Simulation summary

Calculations on SiH2(NMe2)2 adsorbed on bare Mo(110) (undissociated, 0.89 molecules/nm²) with rev-vdW-DF2 yield a shortest bond from adsorbate Si to surface Mo of 2.54 Å.